| Formula | Symmetry | System | Functional | Remark | Result |
|---|---|---|---|---|---|
| AlN | F-43m | in shear on (111) along [1-10], other stresses relaxed | r²SCAN | - | true stress in shear at 1.4% strain 1.31 GPa; true stress in shear at 3.5% strain 3.21 GPa; true stress in shear at 7% strain 6.14 GPa; true stress in shear at 10.5% strain 8.60 GPa; true stress in shear at 14% strain 10.5 GPa; true stress in shear at 17.5% strain 12.0 GPa |
| m-ZrO2 (-111) slab in vacuum (P21/c, 6 cation layers) | - | adsorbate-free, 2 Sc substituted for Zr and 1 O removed per 44 Å² cell, Sc at the film center | r2SCAN+rVV10 | not checked against measurements | site-averaged scandium effective coordination number 5.85; average nearest-neighbor bond length of Sc 2.114 angstrom; average Bader charge of Sc 2.09 e; smallest scandium–scandium spacing 4.30 angstrom; minimum distance between Sc and the oxygen vacancy 2.25 angstrom; mean change of the bond vectors well away from the dopants 0.05 angstrom |
| diamond-cubic Ge | Fd-3m | Al on Ge's site next to interstitial F, at the measured lattice, charge 0, C1 but nearly Cs symmetry, atom: the defect's Al, with 1 F and 3 Ge as neighbours | r²SCAN | the cell may be too small | highest single-atom vibrational wavenumber with all other atoms frozen 428 cm-1; ν̃_E (intermediate-stiffness axis, all other atoms fixed) 361 cm-1; ν̃_E (softest axis, all other atoms fixed) 350 cm-1 |
| monoclinic HfO2 | P21/c | Zr on Hf's site next to a vacancy of O, charge -1, spin 1/2, on the O site with 4 Hf at a mean 2.20 Å, about C1 symmetry, nucleus: Hf with 6 O at 2.02 to 2.28 Å, 3.28 Å from the atom with the most spin | HSE | hardly checked against measurements for such a metal; the orbital term is left out, and may be large; the isotropic part lacks core polarization | ¹⁷⁷Hf Fermi contact hyperfine interaction -5.08 MHz; axial part (A∥ − A_iso)/2 of the ¹⁷⁷Hf hyperfine tensor -2.62 MHz |